Simulation summary

hybrid DFT (HSE06) run on molybdenum(III) fluoride (space group #167) finished: calculated Eg^dir = 4.11 eV